First-principles data

triclinic CoAgGaSe2S [P1, No. 1] was studied in PET-OMat-S (machine-learned potential) (remark: not the ground state), where its bulk modulus B equals 60 GPa. tetragonal Rb2HfBr6 [I4/m, No. 87] was studied in DFT (PBEsol), where its mean atomic volume equals 33.2 Å^3/atom. CsCdSb [P4/nmm] was studied in DFT (r2SCAN), where its E_f equals -0.53 eV atom⁻¹. Au4TeSe5 [I4/m] was studied in DFT (PBEsol), where its N(E) within ~0.2 eV of E_F equals 0.421 states/eV per atom. Within PBE0, CsGeSbI6 [P312] (at 2 GPa) is found to have a calculated lowest direct band-gap energy E_dir of 3.534 eV. ZrIrCoAl [F-43m] was studied in DFT (r2SCAN), where its mean atomic volume equals 15.1 Å^3/atom. Within DFT (r2SCAN), tetragonal Ag8Al [I4/mmm, No. 139] (+3% equibiaxial strain in (110)) (remark: without LO-TO splitting) is found to have a top zone-centre optical mode of 197 1/cm. Within DFT (r2SCAN), β-Mg2Si (+2.4% [001] uniaxial strain) is found to have a lowest Γ-point phonon frequency excluding acoustic modes (imaginary reported as negative) of 242.7 1/cm.